Task: estimate the revTPSS result for Zr3Mo3Si2 (R32, rhombohedral).
Answer: D(E) averaged from about 0.2 eV below to about 0.2 eV above E_F 1.056 states/eV per atom